First-principles data

| formula | space group | case | theory | result |
|---|---|---|---|---|
| Ba<sub>6</sub>PtAs<sub>2</sub> | #12 | - | HSE06 | theoretical band gap 0.0 eV |
| BSi<sub>2</sub>P | #122 | - | r²SCAN | unit-cell parameter a 4.966 Å; lattice parameter c 9.862 Å; crystal density 2.675 g/cm³; avg. NN distance r<sub>NN</sub> 2.085 Å; closest atom–atom distance 2.015 Å |
| Cd3ZnS4 | Cm | - | r²SCAN | m<sub>e</sub>* 0.16 m_e |
| Ag<sub>8</sub>Cu | #162 | - | r²SCAN | volume per atom 17 Å³/atom |
| BeZnS<sub>2</sub>(11-20) slab | #8 | 7.2 Å film | HSE06 | avg. NN distance r<sub>NN</sub> 2.112 Å; height difference between the highest and lowest nuclei in the film 6.036 Å; closest atom–atom distance 2.024 Å |
| Mg2Pb3S3Se2 | R3m | (11-20) surface, 6.0 Å film | HSE06 | avg. NN distance r<sub>NN</sub> 2.593 Å; height difference between the highest and lowest nuclei in the film 4.327 Å; closest atom–atom distance 2.377 Å |
| In<sub>2</sub>Sn<sub>3</sub>S<sub>7</sub> | #11 | neutral Sn vacancy defect (site 1 of 3), 48-atom cell, from the pure elements | r²SCAN | ΔE<sub>f</sub> 1.2 eV |
| orthorhombic Cu2GeSe3 | Imm2 | (010) surface, 5.8 Å film | r2SCAN+D3(BJ) | work function 4.9 eV |